DFT results

Formula & System & Functional & Si-O distance at the transition state (a bond that the reaction forms) [Å] & Br-H distance at the transition state (a bond that the reaction forms) [Å] & O-H distance at the transition state (a bond that the reaction breaks) [Å] & Si-Br distance at the transition state (a bond that the reaction breaks) [Å] \\
\hline
(111) surface of silicon with every outermost atom terminated by a single bromine atom & etch step (*Si)3SiBr + H2O(g) → (*Si)3Si(OH) + HBr(g) (H2O replacing Br), cell area 1.15 nm² & r2SCAN+rVV10 & 1.82 & 1.89 & 1.03 & 2.84 \\